formula  symmetry  case  theory  calculated band gap [eV]
monoclinic SbSe₂  C2/m  biaxially strained by +1% in the (001) plane  DD-RSH-CAM  1.08
tetragonal CsBe₄As₃  P4/mmm  uniaxial strain ∥ [001]: +1.5%  mBEEF  1.06